DFT results

ScZrTe (scandium zirconium telluride) in P4/nmm by HISS => electronic density of states near the Fermi level (within about 0.4 eV) 0.469 states/eV per atom
Hf3S2SeTe3 in Cm, neutral Te-on-S antisite (site 2 of 2), 27-atom simulation cell by LDA => electronic density of states near the Fermi level (within about 0.4 eV) 0.216 states/eV per atom
Pt5Se8Te2 in P3m1, As atom occupying a Se lattice site (site 5 of 8), 1 of 24 replaced by rVV10 => electronic density of states near the Fermi level (within about 0.4 eV) 0.330 states/eV per atom
Sc5CNCl7 in P1, close pair by MS-B86bl => electronic density of states near the Fermi level (within about 0.4 eV) 0.201 states/eV per atom
Fe5PtPd2Ni2 intermetallic in P4mm, Co atom occupying a Fe lattice site (next to 4 Fe, 4 Ni and 4 Pd), 20% Co-doped by HSE06 => electronic density of states near the Fermi level (within about 0.4 eV) 0.387 states/eV per atom, spin polarization near EF -44.55 %, M_tot per cell 18.18 μ_B, largest local magnetic moment (spin contribution) 3.536 μ_B
Ca3Ag6Sn5Si (calcium silver tin silicide) in Fmm2 by HSE06 => electronic density of states near the Fermi level (within about 0.4 eV) 0.296 states/eV per atom, mixing energy relative to CaAg2Si2 and CaAg2Sn2 in the I4/mmm structure 11.52 meV/atom
TiMo7 in P4/mmm, neutral Ti-on-Mo antisite (site 4 of 4), 32-atom cell by r2SCAN+SOC => electronic density of states near the Fermi level (within about 0.4 eV) 0.559 states/eV per atom
Sc5P4Se in I4/m by MS0 => electronic density of states near the Fermi level (within about 0.4 eV) 0.194 states/eV per atom
Sr2Pt4CuAl3 in P-4m2, Ga substituting for Al (4-fold site), 1 in 12 by HSE06 => electronic density of states near the Fermi level (within about 0.4 eV) 0.377 states/eV per atom
Ca3Cu2 intermetallic in P4/mbm, Pt atom occupying a Cu lattice site, 1 of 12 replaced by LDA => electronic density of states near the Fermi level (within about 0.4 eV) 0.661 states/eV per atom
CeCr2CSi2 in P4/mmm, neutral C-on-Si antisite, 24-atom simulation cell by r2SCAN => electronic density of states near the Fermi level (within about 0.4 eV) 1.137 states/eV per atom
Heusler ZrAu2In, neutral Zr-on-In antisite, 32-atom simulation cell by PBEsol => electronic density of states near the Fermi level (within about 0.4 eV) 0.439 states/eV per atom
PuZn2 intermetallic in Fd-3m, Hf atom occupying a Pu lattice site, 1 of 8 replaced by PBEsol => electronic density of states near the Fermi level (within about 0.4 eV) 1.594 states/eV per atom, spin polarization near EF 65.81 %, M_tot per cell 38.39 μ_B, largest local magnetic moment (spin contribution) 5.005 μ_B
ZrNi2Si2 (zirconium nickel silicide) in I4/mmm, Ir atom occupying a Ni lattice site, 1 of 10 replaced by r2SCAN+rVV10 => electronic density of states near the Fermi level (within about 0.4 eV) 0.539 states/eV per atom
TaIr in Pmma, V substituting for Ir (site 2 of 2), 8.33% V by HSE06 => electronic density of states near the Fermi level (within about 0.4 eV) 0.521 states/eV per atom
MgHf4Zr5 intermetallic in P4/mmm, neutral N in an interstitial position, 40-atom simulation cell by SG4 => electronic density of states near the Fermi level (within about 0.4 eV) 1.211 states/eV per atom
TiTaCr in Imma by PBEsol => electronic density of states near the Fermi level (within about 0.4 eV) 0.963 states/eV per atom
TaWMo5 intermetallic in I4mm, neutral missing Mo atom (site 5 of 5), 35-atom simulation cell by r2SCAN+SOC => electronic density of states near the Fermi level (within about 0.4 eV) 0.541 states/eV per atom
GdAl3C3 (gadolinium aluminum carbide) in P63/mmc, neutral missing Al atom (3-fold site), 42-atom simulation cell by r2SCAN => electronic density of states near the Fermi level (within about 0.4 eV) 0.157 states/eV per atom, spin polarization near EF 40.47 %, M_tot per cell 39.08 μ_B, largest local magnetic moment (spin contribution) 6.771 μ_B
B6C in R-3m, Ga substituting for C, 12.5% Ga by HSE06 => electronic density of states near the Fermi level (within about 0.4 eV) 0.045 states/eV per atom
Ru6Al5P in Immm, neutral Ru vacancy (next to 7 Al, 1 P and 6 Ru), 24-atom cell by PBEsol => electronic density of states near the Fermi level (within about 0.4 eV) 0.574 states/eV per atom
TaNbSn4 in I4/mcm, neutral Nb-on-Sn antisite, 24-atom cell by SCAN => electronic density of states near the Fermi level (within about 0.4 eV) 0.561 states/eV per atom
C15 TaV2 in Fd-3m, Au atom occupying a vanadium lattice site, 1 of 16 replaced by r2SCAN => electronic density of states near the Fermi level (within about 0.4 eV) 0.688 states/eV per atom
rock-salt indium monoselenide in Fm-3m by TASK => electronic density of states near the Fermi level (within about 0.4 eV) 0.407 states/eV per atom